r2SCAN run on InGaZnO4 in the amorphous state, O atom (bonded to 3 Ga; 3.64 Å from the defect) at interstitial H (charge +1; as a hydroxyl; nearest metals Zn at 2.5 Å, Ga at 2.5 Å, In at 2.6 Å, In at 3.4 Å and In at 3.4 Å) (remark: not checked against measurements; a learned potential made the glass; without the cell's charged background, about 0.2 eV higher per unit of positive charge; with the core hole its sign may differ) finished: initial-state ΔBE(O 1s) vs. the O mean in the defect-free film = 0.72 eV, defect-induced initial-state shift in the O 1s binding energy of the same atom = -0.01 eV